First-principles data

HSE06 (partly with r²SCAN force constants) + T-matrix gives the C_Zr defect in monoclinic ZrO2 (neutral, C relaxed off-center, resembling a vacancy-interstitial pair) (remark: not checked against measurements; the host's anharmonic force constants fit less well than usual) a lowest-lying phonon scattering resonance frequency, phase-shift derived, sharp or broad of 5.6 THz.

PBEsol (partly with r²SCAN force constants) + T-matrix gives substitutional copper on the boron site in cubic boron phosphide (net charge -2 e) (remark: not checked against measurements; from a small supercell, whose images affect the defect strongly) a lowest-lying phonon scattering resonance frequency, phase-shift derived, sharp or broad of 4.3 THz.

HSE06 (partly with r²SCAN force constants) + T-matrix gives Sb on P's site in zinc-blende AlP (F-43m) (neutral) (remark: not checked against measurements) a lowest-lying phonon scattering resonance frequency, phase-shift derived, sharp or broad of 2.6 THz.

r²SCAN + T-matrix predicts that the Zn_C defect in diamond (C) (charge state +1, 3 unpaired electrons) (remark: not checked against measurements; leaves out scattering by the defect's spin or reorientation) has a lowest-lying phonon scattering resonance frequency, phase-shift derived, sharp or broad of 7.0 THz.

r²SCAN + T-matrix predicts that Bi on Ga's site in zinc-blende GaAs (F-43m) (neutral) (remark: not checked against measurements) has a lowest-lying phonon scattering resonance frequency, phase-shift derived, sharp or broad of 1.3 THz.

PBEsol (partly with r²SCAN force constants) + T-matrix gives the Ta_Si defect in 4H-SiC (4H structure, k site of the Si sublattice, defect charge +1) (remark: not checked against measurements; the defect's scattering is probably a little low; a charged defect's resonance can depend on the cell's size; from a small supercell, whose images affect the defect strongly) a lowest-lying phonon scattering resonance frequency, phase-shift derived, sharp or broad of 3.4 THz.

r²SCAN + T-matrix predicts that the O_Si defect in diamond cubic Si (defect charge -1, 1 unpaired spin, O shifted off its lattice site, akin to an interstitial-vacancy complex) (remark: not checked against measurements; leaves out scattering by the defect's spin or reorientation) has a lowest-lying phonon scattering resonance frequency, phase-shift derived, sharp or broad of 2.9 THz.

PBEsol (partly with r²SCAN force constants) + T-matrix gives Hf on B's site in cubic BAs (F-43m) (charge +1, Hf relaxed off the site) (remark: not checked against measurements; from a small supercell, whose images affect the defect strongly) a lowest-lying phonon scattering resonance frequency, phase-shift derived, sharp or broad of 2.3 THz.

PBEsol (partly with r²SCAN force constants) + T-matrix predicts that the C_Si defect in zincblende Ge0.5Si0.5 (ordered approximant, zero net defect charge) (remark: not checked against measurements; the real, disordered material conducts heat much less well) has a lowest-lying phonon scattering resonance frequency, phase-shift derived, sharp or broad of 4.4 THz.

PBEsol (partly with r²SCAN force constants) + T-matrix gives the Ru_Al defect in alpha-Al2O3 (defect charge of -1) (remark: not checked against measurements; the defect's scattering is probably a little low; a charged defect's resonance can depend on the cell's size) a lowest-lying phonon scattering resonance frequency, phase-shift derived, sharp or broad of 8.4 THz.

PBEsol (partly with r²SCAN force constants) + T-matrix gives the P_i defect in α-Ge (defect charge of -1) (remark: not checked against measurements; rough, as its electronic state depends on the k-points; the host's gap nearly or wholly closes in this functional; rough, as an atom is too loosely held to be harmonic; sensitive to a small gap between the defect's levels) a lowest-lying phonon scattering resonance frequency, phase-shift derived, sharp or broad of 1.1 THz.

HSE06 (partly with r²SCAN force constants) + T-matrix predicts that the Br_N defect in wurtzite AlN (defect charge of +2) (remark: not checked against measurements; the defect's scattering is probably a little low; a charged defect's resonance can depend on the cell's size) has a lowest-lying phonon scattering resonance frequency, phase-shift derived, sharp or broad of 4.3 THz.

PBEsol (partly with r²SCAN force constants) + T-matrix predicts that the N_O defect in monoclinic HfO2 (3-coordinated O site, q = +4, 1 unpaired electron(s), off-site N resembling an interstitial next to a vacancy) (remark: not checked against measurements; the defect's scattering is probably a little low; a charged defect's resonance can depend on the cell's size; leaves out scattering by the defect's spin or reorientation; the host's anharmonic force constants fit less well than usual) has a lowest-lying phonon scattering resonance frequency, phase-shift derived, sharp or broad of 5.0 THz.

PBEsol (partly with r²SCAN force constants) + T-matrix predicts that the C_Al defect in AlSb (F-43m) (defect charge of +1) (remark: not checked against measurements; the defect's scattering is probably a little low; a charged defect's resonance can depend on the cell's size) has a lowest-lying phonon scattering resonance frequency, phase-shift derived, sharp or broad of 2.9 THz.

PBEsol (partly with r²SCAN force constants) + T-matrix gives Zr on Ga's site in α-Ga2O3 (R-3c) (charge +1) (remark: not checked against measurements; the defect's scattering is probably a little low; a charged defect's resonance can depend on the cell's size) a lowest-lying phonon scattering resonance frequency, phase-shift derived, sharp or broad of 3.9 THz.

r²SCAN + T-matrix predicts that Al on Zn's site in wurtzite ZnO (P63mc) (charge +1) (remark: not checked against measurements; the defect's scattering is probably a little low; a charged defect's resonance can depend on the cell's size) has a lowest-lying phonon scattering resonance frequency, phase-shift derived, sharp or broad of 5.3 THz.